Calculated properties

According to GGA-PBEsol, orthorhombic aluminum orthoarsenate (Cmcm, no. 63) (remark: doubtful) has a harmonic mean of the directional hole effective masses of 2.594 m_e.
According to GGA-PBEsol, monoclinic LaNbS4 (P2/c, no. 13) (remark: doubtful) has a harmonic mean of the directional hole effective masses of 0.664 m_e.
According to TASK, BeSnPAs (Cc) has a harmonic mean of the directional hole effective masses of 0.228 m_e.
According to GGA-PBEsol, orthorhombic Cs3RbBr4 (Cmmm, no. 65) (remark: doubtful) has a harmonic mean of the directional hole effective masses of 1.370 m_e.